DFT results

With DFT-HSE06, we obtain for orthorhombic diarsenic pentasulfide (space group Fdd2) (remark: doubtful) a unit-cell parameter c of 6.937 Å.